Task: estimate the LAK + Landauer transport result for F at the Σ5 (210)[001] symmetric tilt grain boundary in fcc Cu (substituting for Cu, 7.0 solute atoms per nm²) (remark: the same calculation in r2SCAN missed its lab check on pure metals' clean boundaries; the solute changed the boundary's structure).
Answer: segregation-induced change in GB specific resistance 1.32 fΩ m², RA 1.47 fΩ m², mean reflection coefficient for electrons 62.9 % and G/A (Landauer) 0.4284 ×10¹⁵ S/m²

Q: What does rev-vdW-DF2 give for the band of the Si-O stretch of O bonded to two Al and Si (mixed with the skeletal bend at Si bonded to three C and O; one mode per cell) at the reacting site after the step O-H* + SiMe3(NMe2) → O-SiMe3* + HNMe2 on hydroxylated α-Al2O3(0001), with 15.3 bridging OH per nm² (1.4 nm² cell) (remark: such values missed their lab check in r2SCAN+rVV10; the product may have lower forms)?
A: The harmonic frequency is 882 cm-1.

Task: estimate the r2SCAN+rVV10 result for Al adatom on suspended single-layer 1H-MoS<sub>2</sub> with a single Nb_Mo substitution (at the transition state for passing through).
Answer: E<sub>def</sub>(sheet) 6.41 eV

Q: What does PBE0-D3(BJ)/SMD//B3LYP-D4 give for the aqueous cleavage of the Si-O bond of Si(OH)2F-OSi(OH)3 (a cluster model of SiO2) by HF with H3O⁺ (3 further explicit waters, etchant at 1 mol/L, its parts already together, associative path) (remark: this method missed its lab check)?
A: The ΔG(separated reactants → reactant complex) at 25 °C is 17.6 kJ/mol, the Gibbs free energy difference ΔG at 25 °C of transition state 1 (Si-F formation accompanied by H transfer) with respect to the sum of the isolated reactants is 39.0 kJ/mol, the free-energy difference at 25 °C (first intermediate, an adduct, minus separated reactants) is 30.0 kJ/mol, the TS2 free energy referenced to the free reactants (H-transfer step, T = 25 °C) is 32.3 kJ/mol, the second-intermediate free energy referenced to the free reactants (adduct, 25 °C) is 31.9 kJ/mol and the G(TS3, Si-O breaking) − ΣG(isolated reactants) at 25 °C is 39.6 kJ/mol.

Q: What does r2SCAN meta-GGA give for an O atom (bonded to 4 In; 3.09 Å from the defect) at an O vacancy holding two H (charge 0; as two H on metals; the missing O was bonded to 3 In; nearest metals In at 1.9 Å, In at 2.1 Å, In at 2.1 Å, In at 3.7 Å and In at 3.7 Å) in a-In-Ga-O (cation ratio In:Ga = 3:1) (remark: not checked against measurements; a learned potential made the glass; with the core hole its sign may differ)?
A: The initial-state contribution to the O 1s binding energy shift from the average over O atoms in the defect-free film is 0.03 eV and the initial-state oxygen 1s core-electron binding energy minus that of the same atom without the defect is 0.24 eV.

Task: estimate the DFT-LDA result for Ca-Ti co-doped wurtzite AlN with 8.33% Ca and 8.33% Ti on the cation sites ((0001) film at -3% biaxial strain, one quasi-random Al40Ca4Ti4N48 cell) (remark: not checked against measurements).
Answer: ε<sub>11</sub>^S (static, ⊥ c) 9.09 and low-frequency dielectric constant for E ∥ c, clamped cell 11.29

Task: estimate the transition-state theory on ωB97M-V//r2SCAN+rVV10 result for AsH3 adsorbed on H-terminated Si<sub>0.5</sub>Ge<sub>0.5</sub>(100)-(2×1) (one H per dimer atom) (1.22 nm² cell, gas at 10 Pa) (remark: not checked against measurements; one random arrangement of the alloy).
Answer: log10(θ) at adsorption-desorption equilibrium for the intact molecule, 250 °C, reactions ignored -8.1

Task: estimate the HSE06 on r2SCAN geometries result for an O atom (bonded to 1 Ga and 2 Zn; to 2 Ga and 2 Zn without the defect; 3.31 Å from the defect) at interstitial H (charge +1; as a hydroxyl; nearest metals Ga at 2.4 Å, Ga at 2.6 Å, Zn at 2.6 Å, Zn at 2.6 Å and Zn at 2.6 Å) in a-Ga-Zn-O (cation ratio Ga:Zn = 1:1) (remark: such values missed their lab check; a learned potential made the glass; includes a lasting rearrangement of the glass).
Answer: C_Q (e²qQ/h) of ¹⁷O 4.33 MHz

Task: estimate the optB88-vdW//rev-vdW-DF2 result for the reaction RhH(CO)4(g) → Rh(s) + 7/4 C(s) + 2 CO2(g) + 1/4 CH4(g) (remark: this method missed its lab check, putting depositions too far uphill).
Answer: ZPE-uncorrected reaction energy (electronic energies only) -2.93 eV, free energy of reaction, ΔG<sub>r</sub>, at 200 °C and a partial pressure of 1 bar for each gas -3.12 eV, free energy of reaction, ΔG<sub>r</sub>, at 300 °C and a partial pressure of 1 bar for each gas -3.18 eV and free energy of reaction, ΔG<sub>r</sub>, at 400 °C and a partial pressure of 1 bar for each gas -3.24 eV

Q: What does optB88-vdW//PBE0-D3(BJ) give for the gas-phase reaction SiH3CH2CHCH2 → CH2CCH2 + SiH4 (remark: not checked against measurements)?
A: The enthalpy of reaction at 298 K is 139.6 kJ/mol.

Task: estimate the r2SCAN+rVV10 + spin-orbit coupling result for Y adatom on free-standing monolayer 2H-WS<sub>2</sub> (remark: the same atoms are lower as another defect; such values missed their lab check).
Answer: (+1/0) CTL above the VBM 1.06 eV, donor ionization energy (+1/0) 0.65 eV, charge-state transition energy E(+1/0) on the absolute vacuum scale -4.66 eV, acceptor ionization energy (0/-1) 2.17 eV, (0/-1) CTL below the CBM -0.46 eV and charge-state transition energy E(0/-1) on the absolute vacuum scale -3.55 eV

Task: estimate the HSE06 on r2SCAN geometries result for an In atom (bonded to 6 O; 3.68 Å from the defect) at an O vacancy holding one H (charge +1; as H on metal; the missing O was bonded to 1 Ga and 2 Zn; nearest metals Ga at 1.8 Å, Zn at 2.0 Å, Zn at 2.3 Å, Zn at 2.9 Å and Zn at 3.2 Å) in In-Ga-Zn oxide (amorphous, 5:1:3 metal atomic ratio) (remark: such values missed their lab check, which had only other elements; a learned potential made the glass).
Answer: ¹¹⁵In nuclear quadrupole coupling constant (C_Q) 290 MHz

Task: estimate the r2SCAN on r2SCAN+rVV10 geometries result for an B_Al + O_N complex at the (10-10)-plane 180° domain wall in wurtzite AlN (the zigzag inversion boundary IDB*, charge +1, defect at (0.333, 0.667, 0) and (0.333, 0.667, -0.5) of the non-polar parent's cell, one defect per 93 Å² of wall) (remark: not checked against measurements; uncorrected for its images' field, which can attract the wall).
Answer: defect binding energy at the domain wall, where positive values favor binding 0.000 eV and absolute value of the defect energy difference between the two domains 0.633 eV

Q: What does r2SCAN+rVV10 give for HfO<sub>2</sub> (polar orthorhombic Pca2₁) doped with Al on 6.25% of the cation sublattice and charge-balanced by vacancies on 1.56% of O sites ((001) film at -3% biaxial strain, one quasi-random Hf30Al2O63 cell, uniform polarization reversal with oxygen crossing the cation planes, through Pbcm)?
A: The V‡ per cation site is 31.43 Å3 and the theoretical band gap (at the transition state) is 4.0 eV.

Task: estimate the PBE0-D3(BJ)//ωB97X-D3(BJ) result for ion-pair dissociation of gaseous TiBr into Ti⁺ and Br⁻ by electron impact (remark: not checked against measurements).
Answer: minimum energy thermochemically required for the reaction at 0 K 7.23 eV

Task: estimate the HSE06 on r2SCAN+rVV10 geometries result for a free-standing HfO<sub>2</sub> slab (parent phase: polar orthorhombic Pca21, orientation: (111), cation layers: 3) (polar axis c, with 4 H2O taken up on each face per 45 Å² cell) (remark: not checked against measurements; some molecules are loosely bound and turn easily; sensitive to the arrangement of H).
Answer: vacuum level of the positively polarized surface relative to the negatively polarized surface -2.55 eV and ionization energy shift with respect to the bare film (referenced to the bulk band edge, average of both faces) -0.63 eV

Q: What does B2GP-PLYP-D3(BJ)//ωB97X-D3(BJ) give for the gas-phase dissociative electron attachment e⁻ + P(O)H2 → PH2⁻ + O (remark: not checked against measurements)?
A: The minimum energy thermochemically required for the reaction at 0 K is 3.48 eV.

Task: estimate the ωB97X-D3(BJ) result for the exchange reaction WF<sub>6</sub>(g) + AlH<sub>3</sub>(g) → WHF<sub>5</sub>(g) + AlH<sub>2</sub>F(g).
Answer: ΔS<sub>TS</sub> (298 K, 1 bar, singlet, step 2 of 2, vs. separated reactants) -139.1 J/(mol K) and ZPE correction to the TS enthalpy relative to the isolated reactants (singlet surface, step 2 of 2) 15.4 kJ/mol

Q: What does r2SCAN meta-GGA give for an Mg atom dissolved interstitially in amorphous MgSiO<sub>3</sub> (charge +2, mean over cells' lowest sites) (remark: a learned potential made the glass)?
A: The Bader charge of Mg is 1.77 e and the total magnetization is 0 μB.

Task: estimate the r2SCAN on r2SCAN+rVV10 geometries result for a free-standing rutile (P42/mnm) TiO<sub>2</sub>(100) slab with 6 cation layers (2×2 cell, with 5 H2O taken up on each face per 54 Å² cell) (remark: the same calculation in r2SCAN+rVV10 missed its lab check).
Answer: surface formation energy (mean of both faces, relative to the crystal and free H2O at 0 K) -0.5 J/m^2 and energy of adsorption on the initially bare film, per H<sub>2</sub>O (negative when energetically favoured) -0.948 eV

Task: estimate the DD-r2SCAN result for the Pt<sub>Al</sub> defect in aluminum nitride (in its lowest form at each charge) (remark: not checked against measurements).
Answer: minimum principal component of the elastic dipole tensor, charge state +1, Fermi level at the valence band maximum (positive for expansion) 6.5 eV, median eigenvalue of P<sub>ij</sub> for q = +1 and E<sub>F</sub> = E<sub>v</sub> (positive = lattice expansion) 8.3 eV and highest principal component of the elastic dipole tensor, P<sub>max</sub> (charge state +1, Fermi level at the valence band maximum, positive for expansion of the host) 8.3 eV

Task: estimate the DD-PBE0 result for nitrogen substituting for oxygen in amorphous InGaZnO<sub>4</sub> generated with a cooling rate of 270 K/ps (at an O site originally bonded to Ga at 1.82 Å, In at 2.13 Å, In at 2.18 Å) (remark: a learned potential made the glass; not checked against measurements, and a related check on crystals missed; one site in one model).
Answer: (+1/-1) CTL below the CBM 1.12 eV and (+1/-1) CTL above the VBM 2.18 eV

Task: estimate the r2SCAN + Landauer transport result for the Σ21 (111) twist grain boundary in rock-salt TiN (remark: this method missed its lab check on pure metals' clean boundaries; may not be converged).
Answer: RA 0.936 fΩ m², mean reflection coefficient for electrons 55.3 % and G/A (Landauer) 0.5909 ×10¹⁵ S/m²

Q: What does optB88-vdW//rev-vdW-DF2 give for CHCHCHC* on Co/Si-terminated CoSi(100) (remark: the same calculation in rev-vdW-DF2 missed its lab check)?
A: The formation energy referenced to gas-phase CH<sub>4</sub> and H<sub>2</sub> is 4.41 eV.

Q: What does transition-state theory on optB88-vdW//r2SCAN+rVV10 give for the reaction [C2H3O2]* + Hf(NMe2)4 → NMe2* + [C2H3O2]Hf(NMe2)3 (Hf(NMe2)4 = tetrakis(dimethylamido)hafnium) at a full inhibitor layer of acetic acid (bound by AcOH + NH2* → C2H3O2* + NH3; 4.3 per nm²), less one molecule per cell, on amorphous Si3N4 with 4.3 NH2 and 4.3 NH per nm² (1.16 nm² cell, gas at 10 Pa) (remark: not checked against measurements; from a constrained structure, not a true saddle; its edge-sharing tetrahedra may be unusually reactive; one patch of a glass that a learned potential made; the separated products may be too high; the slab has a lower form; with estimated vibrations)?
A: The log10(r<sub>net</sub> / s⁻¹) per site at 150 °C, competing reactions neglected is -6.8, the log10(r<sub>net</sub> / s⁻¹) per site at 250 °C, competing reactions neglected is -6.4 and the log10(r<sub>net</sub> / s⁻¹) per site at 350 °C, competing reactions neglected is -6.2.

Task: estimate the B2GP-PLYP-D3(BJ)//ωB97X-D3(BJ) result for the gas-phase dissociative ionization e⁻ + Ru(EtCp)(CO)2 → Ru(CO)2 + EtCp⁺ + 2 e⁻ (remark: not checked against measurements; a ground state's spin is unsure).
Answer: minimum energy thermochemically required for the reaction at 0 K 12.02 eV

Q: What does r2SCAN meta-GGA give for an O atom (bonded to 1 In and 2 Zn; 3.74 Å from the defect) at an O vacancy holding one H (charge -1; as H on metal; the missing O was bonded to 1 Ga and 2 Zn; nearest metals Ga at 1.8 Å, Zn at 2.0 Å, Zn at 2.6 Å, Zn at 3.2 Å and Zn at 3.7 Å) in In-Ga-Zn oxide (amorphous, 1:1:2 metal atomic ratio) (remark: not checked against measurements; a learned potential made the glass; it may ionize in a larger cell; metals trap two of the electrons, and in HSE06 such forms are almost never as stable as charge +1; includes a lasting rearrangement of the glass; without the cell's charged background, about 0.2 eV higher per unit of positive charge; with the core hole its sign may differ)?
A: The initial-state contribution to the O 1s binding energy shift from the average over O atoms in the defect-free film is -0.46 eV and the initial-state oxygen 1s core-electron binding energy minus that of the same atom without the defect is 0.02 eV.

Task: estimate the rev-vdW-DF2 result for SiCH2CHCH2 on Si-terminated NiSi2(111) (remark: this method missed its lab check).
Answer: formation energy (gas-phase references: CH<sub>4</sub>, SiH<sub>4</sub>, H<sub>2</sub>) 2.12 eV

Q: What does DFT-LDA give for Sn-substituted Hf<sub>0.5</sub>Zr<sub>0.5</sub>O<sub>2</sub> with the tetragonal P42/nmc structure and an Sn cation fraction of 6.25% (clamped to the polar phase's (001) plane at 0% biaxial strain, in its own lowest orientation, one quasi-random Hf15Zr15Sn2O64 cell) (remark: not checked against measurements)?
A: The theoretical band gap (counting any defect levels) is 4.0 eV.

Task: estimate the PBEsol on r2SCAN geometries result for Cu<sub>i</sub> migration in tetragonal molybdenum disilicide [I4/mmm] (remark: not checked against measurements; may not be converged with the cell's size).
Answer: transition-state solution energy of Cu, highest saddle, vs. elemental bulk Cu 6.36 eV

Task: estimate the r2SCAN+rVV10//rev-vdW-DF2 result for the dissociation of adsorbed Pt(CH<sub>2</sub>) into adsorbed Pt and CH<sub>2</sub> on the Si-terminated (011) surface of PtSi (lattice parameters b < a < c) (remark: this method puts whole depositions too far uphill).
Answer: ΔE<sub>r</sub> (each adsorbed species calculated separately) 0.27 eV

Q: What does ωB97X-D3(BJ) give for gaseous Hf(SH)4⁻ (doublet, anion of: tetrakis(sulfanyl)hafnium)?
A: The energy of zero-point vibrations is 0.952 eV.